r2SCAN run on Ba3SiGe2O9 in R-3m finished: K_0 = 134 GPa
PET-MAD-S 1.6+D3(BJ) (machine-learned potential) run on WMoSSe3 in Pm finished: K_0 = 48 GPa
HSE06+D3(BJ) run on Zr3S3Se2Te in P3m1 finished: K_0 = 43 GPa
PBEsol run on Cs2MgSi in Cmcm finished: K_0 = 13 GPa
MACE-MPA-0 (machine-learned potential) run on V5Pt4Pd in P4/mmm finished: K_0 = 226 GPa
PBEsol run on HfZrMoSi2 in Cmmm finished: K_0 = 180 GPa
SevenNet-l3i5 (machine-learned potential) run on SnGeSb3O10 in C2 finished: K_0 = 110 GPa
PET-OMAD-S (machine-learned potential) run on Pd3Pt2Ag3 in Amm2 finished: K_0 = 172 GPa